First-principles data

Calculations on the (112) face of intermetallic PrPtGa<sub>2</sub> (Cmcm) with r2SCAN yield a surface energy of 1.2 J/m2.

With r²SCAN+rVV10, we obtain for the (0001) surface of Nb4C2SeCl2 (R3m) a surface energy of 0.2 J/m2.